Relaxed structures from a DFT study of atomic I adsorbed on Ru(0001) precovered with 2.9 CH2CHCH2 per nm²

They can include metastable forms and reference structures, such as a clean host or a free molecule. Learned potentials proposed many of the starting structures, and made any amorphous part.

A slab (C9H15IRu64), relaxed in rev-vdW-DF2 with the first 32 atoms held:
89
Lattice="10.8425 0 0 -5.4212 9.3898 0 0 0 22.5" pbc="T T F"
Ru 0 1.565 6
Ru 2.711 1.565 6
Ru 5.421 1.565 6
Ru 8.132 1.565 6
Ru -1.355 3.912 6
Ru 1.355 3.912 6
Ru 4.066 3.912 6
Ru 6.777 3.912 6
Ru -2.711 6.26 6
Ru 0 6.26 6
Ru 2.711 6.26 6
Ru 5.421 6.26 6
Ru -4.066 8.607 6
Ru -1.355 8.607 6
Ru 1.355 8.607 6
Ru 4.066 8.607 6
Ru 1.355 0.783 8.138
Ru 4.066 0.783 8.138
Ru 6.777 0.783 8.138
Ru 9.487 0.783 8.138
Ru 0 3.13 8.138
Ru 2.711 3.13 8.138
Ru 5.421 3.13 8.138
Ru 8.132 3.13 8.138
Ru -1.355 5.477 8.138
Ru 1.355 5.477 8.138
Ru 4.066 5.477 8.138
Ru 6.777 5.477 8.138
Ru -2.711 7.825 8.138
Ru 0 7.825 8.138
Ru 2.711 7.825 8.138
Ru 5.421 7.825 8.138
Ru 0.003 1.569 10.265
Ru 2.714 1.562 10.266
Ru 5.419 1.566 10.284
Ru 8.144 1.566 10.272
Ru -1.354 3.913 10.261
Ru 1.36 3.911 10.275
Ru 4.074 3.906 10.259
Ru 6.78 3.911 10.259
Ru 5.425 6.25 10.268
Ru -2.716 6.25 10.289
Ru 0.007 6.258 10.267
Ru 2.716 6.253 10.28
Ru -4.06 8.61 10.253
Ru -1.356 8.612 10.266
Ru 1.361 8.615 10.262
Ru 4.072 8.614 10.272
Ru 6.758 0.789 12.302
Ru 0.022 3.124 12.308
Ru 2.7 3.138 12.304
Ru 5.411 3.127 12.31
Ru -1.346 5.484 12.331
Ru 1.35 5.468 12.336
Ru -2.705 7.836 12.305
Ru 0.023 7.823 12.323
Ru 2.723 7.837 12.296
Ru 5.408 7.841 12.3
Ru 1.36 0.802 12.366
Ru 4.077 0.799 12.399
Ru 9.449 0.777 12.401
Ru 8.109 3.136 12.362
Ru 4.047 5.477 12.393
Ru 6.759 5.539 12.367
C 2.958 0.112 14.399
C 9.046 0.593 14.543
C 1.659 0.745 14.508
C 9.257 2.006 14.481
C 8.178 2.972 14.51
C 5.31 5.097 14.467
C 6.453 5.983 14.464
H -2.441 8.392 14.488
C 4.208 0.784 14.578
H 5.505 4.028 14.65
C 3.954 5.543 14.565
I 0.005 6.273 14.622
H -0.57 2.383 14.68
H 6.202 7.029 14.722
H 8.028 0.267 14.8
H 5.064 0.186 14.903
H 1.679 1.753 14.946
H 7.228 2.586 14.906
H 8.452 3.945 14.931
H 3.215 4.823 14.93
H 3.791 6.564 14.931
H 0.887 0.113 14.958
H 4.169 1.791 15.008
H 7.357 5.647 14.982
H 4.396 9.357 14.996

A slab (C9H15IRu64), relaxed in rev-vdW-DF2 with the first 32 atoms held:
89
Lattice="10.8425 0 0 -5.4212 9.3898 0 0 0 22.5" pbc="T T F"
Ru 0 1.565 6
Ru 2.711 1.565 6
Ru 5.421 1.565 6
Ru 8.132 1.565 6
Ru -1.355 3.912 6
Ru 1.355 3.912 6
Ru 4.066 3.912 6
Ru 6.777 3.912 6
Ru -2.711 6.26 6
Ru 0 6.26 6
Ru 2.711 6.26 6
Ru 5.421 6.26 6
Ru -4.066 8.607 6
Ru -1.355 8.607 6
Ru 1.355 8.607 6
Ru 4.066 8.607 6
Ru 1.355 0.783 8.138
Ru 4.066 0.783 8.138
Ru 6.777 0.783 8.138
Ru 9.487 0.783 8.138
Ru 0 3.13 8.138
Ru 2.711 3.13 8.138
Ru 5.421 3.13 8.138
Ru 8.132 3.13 8.138
Ru -1.355 5.477 8.138
Ru 1.355 5.477 8.138
Ru 4.066 5.477 8.138
Ru 6.777 5.477 8.138
Ru -2.711 7.825 8.138
Ru 0 7.825 8.138
Ru 2.711 7.825 8.138
Ru 5.421 7.825 8.138
Ru 8.136 1.564 10.234
Ru 0.013 1.561 10.279
Ru 2.725 1.561 10.265
Ru 5.426 1.563 10.293
Ru -1.346 3.913 10.254
Ru 1.358 3.906 10.265
Ru 4.078 3.907 10.258
Ru 6.776 3.91 10.266
Ru 0.008 6.246 10.265
Ru 2.709 6.246 10.284
Ru -2.713 6.256 10.293
Ru 5.432 6.263 10.268
Ru -4.056 8.597 10.255
Ru -1.347 8.604 10.272
Ru 1.367 8.594 10.271
Ru 4.094 8.606 10.272
Ru 1.367 0.788 12.3
Ru 4.064 0.78 12.346
Ru 6.815 0.787 12.315
Ru 2.715 3.103 12.296
Ru 8.145 3.123 12.287
Ru 4.065 5.442 12.306
Ru -1.354 5.456 12.315
Ru -2.713 7.829 12.337
Ru -0.002 7.825 12.325
Ru 2.748 7.793 12.314
Ru 9.486 0.805 12.386
Ru 0.028 3.114 12.38
Ru 5.43 3.109 12.383
Ru 1.382 5.468 12.384
Ru 6.8 5.465 12.377
Ru 5.368 7.834 12.381
C 4.131 8.077 14.229
C 8.381 0.953 14.297
H 3.076 7.653 14.315
H 7.397 0.423 14.396
C 5.489 4.638 14.386
C 0.156 4.713 14.407
H 4.544 5.23 14.446
C 9.563 0.137 14.461
C 5.349 3.216 14.544
C 0.117 3.28 14.538
H -0.818 5.249 14.491
C 6.717 5.373 14.538
C 1.337 5.51 14.554
I -1.347 8.6 14.617
H 8.362 1.926 14.799
H 4.368 2.855 14.872
H 6.649 6.4 14.91
H 1.19 6.537 14.899
H 4.732 7.465 14.921
H 10.411 0.556 15.012
H 6.184 2.695 15.027
H 1.022 2.82 14.956
H -0.804 2.875 14.966
H 7.552 4.813 14.979
H 2.203 5.008 15.002

A slab (C9H15IRu64), relaxed in rev-vdW-DF2 with the first 32 atoms held:
89
Lattice="10.8425 0 0 -5.4212 9.3898 0 0 0 22.5" pbc="T T F"
Ru 0 1.565 6
Ru 2.711 1.565 6
Ru 5.421 1.565 6
Ru 8.132 1.565 6
Ru -1.355 3.912 6
Ru 1.355 3.912 6
Ru 4.066 3.912 6
Ru 6.777 3.912 6
Ru -2.711 6.26 6
Ru 0 6.26 6
Ru 2.711 6.26 6
Ru 5.421 6.26 6
Ru -4.066 8.607 6
Ru -1.355 8.607 6
Ru 1.355 8.607 6
Ru 4.066 8.607 6
Ru 1.355 0.783 8.138
Ru 4.066 0.783 8.138
Ru 6.777 0.783 8.138
Ru 9.487 0.783 8.138
Ru 0 3.13 8.138
Ru 2.711 3.13 8.138
Ru 5.421 3.13 8.138
Ru 8.132 3.13 8.138
Ru -1.355 5.477 8.138
Ru 1.355 5.477 8.138
Ru 4.066 5.477 8.138
Ru 6.777 5.477 8.138
Ru -2.711 7.825 8.138
Ru 0 7.825 8.138
Ru 2.711 7.825 8.138
Ru 5.421 7.825 8.138
Ru 8.136 1.564 10.234
Ru 0.013 1.561 10.279
Ru 2.726 1.561 10.265
Ru 5.427 1.563 10.294
Ru -1.346 3.913 10.254
Ru 1.358 3.906 10.265
Ru 4.078 3.907 10.259
Ru 6.777 3.91 10.266
Ru 0.008 6.246 10.265
Ru 2.709 6.246 10.284
Ru -2.713 6.256 10.293
Ru 5.432 6.263 10.268
Ru -4.056 8.598 10.254
Ru -1.347 8.604 10.272
Ru 1.367 8.594 10.271
Ru 4.094 8.606 10.273
Ru 1.368 0.788 12.3
Ru 4.065 0.78 12.346
Ru 6.816 0.787 12.315
Ru 2.715 3.103 12.297
Ru 8.144 3.122 12.287
Ru 4.064 5.443 12.307
Ru -1.355 5.456 12.315
Ru -2.714 7.829 12.337
Ru -0.002 7.825 12.324
Ru 2.747 7.793 12.314
Ru 9.486 0.804 12.387
Ru 0.026 3.114 12.38
Ru 5.429 3.109 12.383
Ru 1.381 5.468 12.384
Ru 6.799 5.464 12.377
Ru 5.368 7.834 12.38
C 4.137 8.074 14.23
C 8.391 0.951 14.302
H 3.081 7.655 14.315
H 7.408 0.421 14.401
C 5.489 4.639 14.384
C 0.15 4.711 14.404
H 4.544 5.231 14.442
C 9.574 0.135 14.461
C 5.348 3.216 14.544
C 0.117 3.278 14.537
H -0.826 5.245 14.486
C 6.718 5.372 14.538
C 1.329 5.512 14.553
I -1.348 8.599 14.617
H 8.373 1.925 14.802
H 4.367 2.858 14.874
H 6.65 6.4 14.909
H 1.177 6.539 14.897
H 4.735 7.461 14.922
H 10.425 0.552 15.008
H 6.184 2.695 15.026
H 1.025 2.823 14.955
H -0.801 2.869 14.966
H 7.552 4.811 14.98
H 2.194 5.01 15.004

A slab (C9H15IRu64), relaxed in rev-vdW-DF2 with the first 32 atoms held:
89
Lattice="10.8425 0 0 -5.4212 9.3898 0 0 0 22.5" pbc="T T F"
Ru 0 1.565 6
Ru 2.711 1.565 6
Ru 5.421 1.565 6
Ru 8.132 1.565 6
Ru -1.355 3.912 6
Ru 1.355 3.912 6
Ru 4.066 3.912 6
Ru 6.777 3.912 6
Ru -2.711 6.26 6
Ru 0 6.26 6
Ru 2.711 6.26 6
Ru 5.421 6.26 6
Ru -4.066 8.607 6
Ru -1.355 8.607 6
Ru 1.355 8.607 6
Ru 4.066 8.607 6
Ru 1.355 0.783 8.138
Ru 4.066 0.783 8.138
Ru 6.777 0.783 8.138
Ru 9.487 0.783 8.138
Ru 0 3.13 8.138
Ru 2.711 3.13 8.138
Ru 5.421 3.13 8.138
Ru 8.132 3.13 8.138
Ru -1.355 5.477 8.138
Ru 1.355 5.477 8.138
Ru 4.066 5.477 8.138
Ru 6.777 5.477 8.138
Ru -2.711 7.825 8.138
Ru 0 7.825 8.138
Ru 2.711 7.825 8.138
Ru 5.421 7.825 8.138
Ru 0.015 1.567 10.271
Ru 2.718 1.562 10.273
Ru 5.431 1.564 10.283
Ru 8.14 1.565 10.259
Ru -1.342 3.908 10.261
Ru 1.362 3.913 10.264
Ru 4.078 3.909 10.267
Ru 6.791 3.901 10.257
Ru 0.005 6.247 10.261
Ru 2.717 6.241 10.275
Ru 5.429 6.245 10.276
Ru -2.72 6.252 10.287
Ru -4.062 8.598 10.264
Ru -1.353 8.61 10.265
Ru 1.369 8.608 10.259
Ru 4.075 8.594 10.264
Ru 1.376 0.792 12.306
Ru 4.066 0.772 12.343
Ru 2.736 3.128 12.304
Ru 8.145 3.123 12.318
Ru -1.348 5.46 12.308
Ru 4.063 5.463 12.31
Ru -2.706 7.825 12.327
Ru -0.021 7.829 12.309
Ru 2.684 7.818 12.319
Ru 5.412 7.82 12.33
Ru 6.848 0.716 12.352
Ru 9.536 0.777 12.373
Ru 0.034 3.125 12.374
Ru 5.428 3.115 12.389
Ru 1.384 5.479 12.392
Ru 6.774 5.469 12.379
C 2.394 9.163 14.221
H 2.549 8.04 14.327
C 4.935 9.327 14.257
C 6.645 3.918 14.405
C 0.186 4.75 14.407
H 4.999 8.206 14.372
C 9.049 0.51 14.477
C 0.146 3.314 14.521
H 7.612 3.364 14.467
H -0.789 5.282 14.489
C 6.723 5.351 14.542
C 5.453 3.135 14.565
C 1.358 5.551 14.568
I -1.413 8.576 14.627
H 0.365 0.438 14.737
H 6.95 0.018 14.855
H 5.574 2.107 14.915
H 1.052 2.854 14.941
H -3.178 5.756 14.925
H 1.197 6.574 14.918
H -0.774 2.916 14.955
H 4.59 3.65 15.001
H 2.235 5.059 15.005
H 5.839 5.832 14.978
H 8.971 1.428 15.065
